formula	symmetry	case	functional	remark	lattice contribution to the thermal conductivity at 200 K [W/(m K)]	lattice contribution to the thermal conductivity at 400 K [W/(m K)]	lattice contribution to the thermal conductivity at 600 K [W/(m K)]
β-silicon nitride	P6_3/m, no. 176	substitutional Zn impurity at the Si site, neutral defect with 2 unpaired electrons, concentration 1 × 10²⁰ cm⁻³, directionally averaged	HSE06 (partly with r2SCAN force constants) + T-matrix and Boltzmann transport	the same calculation in r2SCAN missed its lab check; leaves out scattering by the defect's spin or reorientation; may not be converged in the phonon mesh; this method makes the pure crystal's conductivity far too high; the force constants are rough	91.2	53.9	40.3
rutile stannic oxide	-	substitutional C impurity at the O site, 1×10²⁰ defects per cm³ in the -1 charge state, 1 unpaired spin each, without phonon-carrier scattering, isotropic average	HSE06 (partly with r2SCAN force constants) + T-matrix and Boltzmann transport	the same calculation in r2SCAN missed its lab check on dopants that give free carriers; the defect's scattering is probably a little low; leaves out scattering by the defect's spin or reorientation	70.0	31.3	20.1
4H-silicon carbide	-	substitutional Nb impurity at the Si site, 1×10²⁰ neutral defects per cm³ on Si k sites of the 4H polytype, 1 unpaired electron each, orientationally averaged	r2SCAN + T-matrix and Boltzmann transport	this method missed its lab check; leaves out scattering by the defect's spin or reorientation; rough, as its electronic state depends on the k-points; the force constants are rough	232	118	83.6
m-hafnia	-	substitutional P impurity at the O site, 3-fold O site, q = +1, relaxed to an off-site P_i–V_O-like geometry, no phonon–carrier scattering, defect density 1e20 cm⁻³, isotropic average	HSE06 (partly with r2SCAN force constants) + T-matrix and Boltzmann transport	the same calculation in r2SCAN missed its lab check on dopants that give free carriers; the defect's scattering is probably a little low; the host's anharmonic force constants fit less well than usual	14.5	7.92	5.64
zinc blende GeSi	F-43m, no. 216	substitutional Cr impurity at the Ge site, ordered structure, charge state -1, 3 unpaired electrons, free-carrier scattering neglected, defect concentration 1 × 10²⁰ cm⁻³	HSE06 (partly with r2SCAN force constants) + T-matrix and Boltzmann transport	the same calculation in r2SCAN missed its lab check on dopants that give free carriers; leaves out scattering by the defect's spin or reorientation; rough, as its electronic state depends on the k-points; the real, disordered material conducts heat much less well; rough, as an atom is too loosely held to be harmonic	26.6	21.8	18.5
ZB indium(III) arsenide	-	B interstitial defect, q = +1, n_def = 1 × 10²⁰ cm⁻³, no scattering by free carriers	HSE06 (partly with r2SCAN force constants) + T-matrix and Boltzmann transport	the same calculation in r2SCAN missed its lab check on dopants that give free carriers; the defect's scattering is probably a little low; from a small supercell, whose images affect the defect strongly	16.2	9.33	6.59
cubic diamond (carbon)	-	Mg interstitial defect, q = -2, n_def = 1 × 10²⁰ cm⁻³, no scattering by free carriers	r2SCAN + T-matrix and Boltzmann transport	this method missed its lab check on dopants that give free carriers	901	353	296
cubic boron arsenide	F-43m, no. 216	substitutional Na impurity at the B site, q = -2, Na relaxed off-site to a vacancy–interstitial-like geometry, no electron–phonon scattering, defect density 1e20 cm⁻³	PBEsol (partly with r2SCAN force constants) + T-matrix and Boltzmann transport	the same calculation in r2SCAN missed its lab check on dopants that give free carriers; from a small supercell, whose images affect the defect strongly; rough, as a distortion around the defect is nearly unstable	118	75.9	61.1
hexagonal indium(III) nitride	-	Fe interstitial defect, 1 × 10^20 defects per cm^3, each with charge +2 and 4 unpaired electrons, no scattering by free carriers, mean over crystal directions	r2SCAN + T-matrix and Boltzmann transport	this method missed its lab check on dopants that give free carriers; the defect's scattering is probably a little low; leaves out scattering by the defect's spin or reorientation	75.3	40.6	28.7
wurtzite gallium(III) nitride	-	substitutional Pt impurity at the Ga site, 1 × 10^20 defects per cm^3, each with charge -1 and 2 unpaired electrons, no scattering by free carriers, mean over crystal directions	r2SCAN + T-matrix and Boltzmann transport	this method missed its lab check on dopants that give free carriers; the defect's scattering is probably a little low; leaves out scattering by the defect's spin or reorientation	80.0	55.8	44.3
zinc blende gallium(III) arsenide	F-43m, no. 216	Co interstitial defect, defect charge +1, spin moment 2 μB, concentration 1·10²⁰ cm⁻³, neglecting scattering by free electrons and holes	r2SCAN + T-matrix and Boltzmann transport	this method missed its lab check on dopants that give free carriers; the defect's scattering is probably a little low; leaves out scattering by the defect's spin or reorientation	45.1	23.9	16.0